[RPBE//r2SCAN+rVV10] (0001) β-Si3N4 bearing 6.0 Si-H bonds and 6.0 NH groups per nm², etch step (*N)2(*NH)SiH + HF(g) + NH3(g) → (*N)2SiHF···*NH2 + NH3(g) (HF adding across the Si-N back bond (to *NH), with NH3 as the proton's relay), 1.50 nm² surface cell (remark: r2SCAN+rVV10 missed its lab check on barriers): barrier height ΔE‡ above the adsorbed pre-reaction complex = 1.56 eV, transition-state energy relative to the separated reactants = 1.00 eV, reverse barrier from the adsorbed products = 0.29 eV, max(E_later − E_earlier) over all pairs of states on the reaction pathway, desorption included = 1.56 eV
[rev-vdW-DF2//r2SCAN+rVV10] Ge(100)-2×1 with the dangling bond of every dimer atom saturated by one Br, etch step (*Ge)2(*GeBr)GeBr + NH3(g) → (*Ge)2(*GeBr)Ge(NH2) + HBr(g) (NH3 replacing Br), 1.28 nm² surface cell (remark: r2SCAN+rVV10 missed its lab check on barriers; a higher saddle may lie on the way; no saddle was found): barrier height ΔE‡ above the adsorbed pre-reaction complex = 1.03 eV, max(E_later − E_earlier) over all pairs of states on the reaction pathway, desorption included = 1.03 eV
[RPBE//r2SCAN+rVV10] OH-terminated β-Ga2O3(010) with 5.8 terminal OH/nm² plus 5.8 bridging OH/nm², reaction O-H* + Ta(NMe2)5 → O-Ta(NMe2)4* + HNMe2 (first ligand exchange), 1.37 nm² surface cell (remark: r2SCAN+rVV10 missed its lab check on barriers): ΔE‡ (from the adsorbed state) = 0.81 eV, transition-state energy relative to the separated reactants = 1.86 eV
[rev-vdW-DF2//r2SCAN+rVV10] uncovered Cu(110) surface, reaction SiH4 → SiH3* + H* (dissociative adsorption), 1.08 nm² surface cell (remark: r2SCAN+rVV10 missed its lab check on barriers; a barrierless path may exist): ΔE‡ (from the adsorbed state) = 0.02 eV, transition-state energy relative to the separated reactants = -0.57 eV, reverse reaction barrier = 0.19 eV